crystal; case; functional; remark; result
HCOOH* → HCOO* + H* on Cp-precovered Ir(111) (1.9 Cp/nm²); slab cell with a surface area of 1.61 nm²; harmonic transition-state theory on r²SCAN+rVV10//rev-vdW-DF2; "the same calculation in rev-vdW-DF2 missed its lab check on clean surfaces' barriers; the layer has a lower arrangement that the search missed"; "log10 of the rate constant of the forward reaction in s⁻¹ at 200 °C 12.1; log10 of the rate constant of the forward reaction in s⁻¹ at 300 °C 12.2; log10 of the rate constant of the forward reaction in s⁻¹ at 400 °C 12.3; log₁₀(k_−1/s⁻¹), reverse step, per site with θ = 1 for each reacting adsorbate, T = 300 °C 4.4"
O2 dissociation (O2* → 2 O*) on Rh(211) with 1.7 preadsorbed Cp ligands per nm²; slab cell with a surface area of 1.78 nm²; harmonic transition-state theory on optB88-vdW//rev-vdW-DF2; "the same calculation in rev-vdW-DF2 missed its lab check on clean surfaces' barriers; it may split as it lands; the search may have missed a lower arrangement of the layer"; "log10 of the rate constant of the forward reaction in s⁻¹ at 200 °C 11.4; log10 of the rate constant of the forward reaction in s⁻¹ at 300 °C 11.7; log10 of the rate constant of the forward reaction in s⁻¹ at 400 °C 11.9"
the reaction N2H4* → NH2NH* + H* on Ru(10-15) precovered with 5.9 C2H5 per nm²; 1.35 nm² cell; harmonic transition-state theory on r²SCAN+rVV10//rev-vdW-DF2; "the same calculation in rev-vdW-DF2 missed its lab check on clean surfaces' barriers; the layer has a lower arrangement that the search missed; the barrier may be too high, as the path starts above the reactants' lowest state; the search may have missed a lower arrangement of the layer"; "log10 of the rate constant of the forward reaction in s⁻¹ at 200 °C 6.4; log10 of the rate constant of the forward reaction in s⁻¹ at 300 °C 7.4; log10 of the rate constant of the forward reaction in s⁻¹ at 400 °C 8.2"
reaction MoCp(CO)2(NO)* → MoCp(CO)2* + NO* on Mo(321) precovered with 6.6 CO per nm²; slab cell with a surface area of 1.67 nm²; harmonic transition-state theory on rev-vdW-DF2; "this method missed its lab check on clean surfaces' barriers; the saddle has no imaginary mode on a rigid slab; the layer rearranges into a higher form than its reference, and a lower one may exist; may be too fast, as any rise to the separated fragments isn't counted"; "log10 of the rate constant of the forward reaction in s⁻¹ at 200 °C 4.0; log10 of the rate constant of the forward reaction in s⁻¹ at 300 °C 5.5; log10 of the rate constant of the forward reaction in s⁻¹ at 400 °C 6.7; log₁₀ of the reaction probability per gas-surface collision at 300 °C, without blocking by the layer 0.0"